First-principles data

monoclinic Ca₂InRhO₆ (P2₁/c) / DFT (r2SCAN) (remark: without LO-TO splitting) / highest Γ-point phonon frequency: 694 cm⁻¹
tetragonal C₈H₈Br₂CoN₄ (I4₁22) / r2SCAN+rVV10 (remark: without LO-TO splitting) / highest Γ-point phonon frequency: 3220 cm⁻¹
cubic Zn₄P₆ON₁₂ (I4̄3m) / DFT (r2SCAN) (remark: without LO-TO splitting) / highest Γ-point phonon frequency: 1125 cm⁻¹
monoclinic Ba₂YCu₅S₆ (C2/m) / DFT (r2SCAN) (remark: without LO-TO splitting) / highest Γ-point phonon frequency: 380 cm⁻¹
tetragonal ZrFe₄Al₈ (I4/mmm) / DFT (r2SCAN) (remark: without LO-TO splitting) / highest Γ-point phonon frequency: 420 cm⁻¹
K2Co3V2O8(OH)2 (C2/m) / r2SCAN+U (remark: without LO-TO splitting) / highest Γ-point phonon frequency: 3563 cm⁻¹
dwornikite (NiSO₄·H₂O) / r2SCAN+U (remark: without LO-TO splitting) / highest Γ-point phonon frequency: 3254 cm⁻¹
monoclinic K₂(HF)₄(HF₂)F (P2₁/c) / DFT (r2SCAN) (remark: without LO-TO splitting) / highest Γ-point phonon frequency: 3188 cm⁻¹
Cd3O2Cl2 (P21/c) / DFT (r2SCAN) (remark: without LO-TO splitting) / highest Γ-point phonon frequency: 508 cm⁻¹
monoclinic BaBiBS₄ (C2/m) / DFT (r2SCAN) (remark: has imaginary modes; without LO-TO splitting) / highest Γ-point phonon frequency: 906 cm⁻¹
tetragonal Ba₂CuUO₆ (I4/m) / DFT (r2SCAN) (remark: without LO-TO splitting) / highest Γ-point phonon frequency: 729 cm⁻¹
orthorhombic Ag2SO4 (Fddd) / DFT (r2SCAN) (remark: without LO-TO splitting) / highest Γ-point phonon frequency: 1082 cm⁻¹
Ca4ZnCoSi4O14 (P-4) / r2SCAN+U (remark: without LO-TO splitting) / highest Γ-point phonon frequency: 1026 cm⁻¹
rhombohedral zinc cyanamide (R3̄m) / DFT (r2SCAN) (remark: without LO-TO splitting) / highest Γ-point phonon frequency: 2071 cm⁻¹
Na2MnGeO4 (Pc) / r2SCAN+U (remark: without LO-TO splitting) / highest Γ-point phonon frequency: 757 cm⁻¹
tetragonal Ba₅Er₈Zn₄O₂₁ (I4/m) / DFT (r2SCAN) (remark: without LO-TO splitting) / highest Γ-point phonon frequency: 609 cm⁻¹
orthorhombic MgFeCrO₄ (Imma) / r2SCAN+U (remark: without LO-TO splitting) / highest Γ-point phonon frequency: 671 cm⁻¹
PbAlO(BO3) (Pnma) / DFT (r2SCAN) (remark: without LO-TO splitting) / highest Γ-point phonon frequency: 1344 cm⁻¹
orthorhombic CaAgPO₄ (Cmcm) / DFT (r2SCAN) (remark: without LO-TO splitting) / highest Γ-point phonon frequency: 1076 cm⁻¹
monoclinic Ba₂ZnAsN (P2₁/m) / r2SCAN+rVV10 (remark: without LO-TO splitting) / highest Γ-point phonon frequency: 553 cm⁻¹
tetragonal Ta₂FePdSn₂ (I4̄2d) / DFT (r2SCAN) (remark: without LO-TO splitting) / highest Γ-point phonon frequency: 283 cm⁻¹
monoclinic Al₂(Se₂O₅)(SeO₃)₂ (Pc) / DFT (r2SCAN) (remark: without LO-TO splitting) / highest Γ-point phonon frequency: 913 cm⁻¹
orthorhombic La₃SiN₄F (Pnma) / DFT (r2SCAN) (remark: without LO-TO splitting) / highest Γ-point phonon frequency: 853 cm⁻¹
triclinic Co₂As₂O₅ (P1̄) / r2SCAN+U (remark: without LO-TO splitting) / highest Γ-point phonon frequency: 792 cm⁻¹